| Compound | Space group | System | experiment | Theory | Remark | Result |
|---|---|---|---|---|---|---|
| GeSn2N4 | P21/m | - | - | DFT (r2SCAN) | - | CBM effective mass 0.15 mₑ |
| W2Mo2SeS7 | Cm, #8 | - | - | PBE+D3(BJ) | - | direction-averaged hole mass mh (harmonic mean) 0.701 mₑ |
| Ti3ReS8 | P-6m2, #187 | on the lattice of Mo3ReS8 | - | PBE+D3(BJ) | - | mean nearest-neighbour (NN) spacing 2.386 Å; average nearest-neighbor distance at the 6-coordinate Ti site 2.388 Å |
| nickel oxide | P4/nmm, #129 | - | - | rev-vdW-DF2 | - | average DOS within approximately ±0.4 eV of the Fermi level 0.860 states/eV per atom |
| CeN2 | Fm-3m | at 6 GPa | - | DFT (PBEsol) | - | average DOS within approximately ±0.2 eV of the Fermi level 0.876 states/eV per atom; average electron speed at the Fermi level 3.352 10⁵ m/s |
| Sc3AlN4 | Pm-3m, #221 | - | - | DFT (LDA) | - | lowest q = 0 optical phonon frequency ν_opt (minus sign if imaginary) 75.05 cm⁻¹ |
| ZnAl4 | Ccce, #68 | - | - | DFT (PBEsol) | - | lowest q = 0 optical phonon frequency ν_opt (minus sign if imaginary) -36.64 cm⁻¹ |
| K3Na3Li6As4 | Cm, #8 | - | - | DFT (PBEsol) | doubtful | direction-averaged hole mass mh (harmonic mean) 1.479 mₑ |
| Cd6Hg2MgZnTe10 | Pm | -1% biaxial strain in the (001) plane | - | PET-MAD-S 1.6 (machine-learned potential) | - | elastic strain energy 1.462 meV atom⁻¹; mean in-plane stress σ∥ (positive = tensile) -0.695 GPa |
| hunchunite (Au2Pb) | - | - | a = 7.93 Å (cF24) | DFT (r2SCAN) | - | lattice constant a 8.049 Å; theoretical density 15.32 g/cm³; mean nearest-neighbour (NN) spacing 3.009 Å |
| ZnIn2SiO6 | R-3, #148 | +1% biaxial strain in the (0001) plane | - | PET-MAD-S 1.6 (machine-learned potential) | - | elastic strain energy 2.898 meV atom⁻¹; mean in-plane stress σ∥ (positive = tensile) 4.402 GPa |
| In2GaBN4 | P3m1 | - | - | PBE0@PBE | - | calculated minimum vertical band gap 1.730 eV |
| Ni2InSb | Pmn21, #31 | -1% uniaxial strain along [010] | - | DFT (PBEsol) | - | maximum first-shell Sb–neighbour separation r_max 2.624 Å; average lateral strain 0.446 % |
| CoAgCu2 | P4/mmm, #123 | at 7.5 GPa | - | DFT (PBE) | - | volume 12.6 Å³ per atom |
| ZrTi7N8 | C2/m, #12 | +0.5% biaxial strain in the (001) plane | - | PET-OMat-S (machine-learned potential) | - | volume 10.0 Å³ per atom |
| Mg2CdZnO4 | Pm | - | - | DFT (PBEsol) | - | CBM effective mass 0.24 mₑ |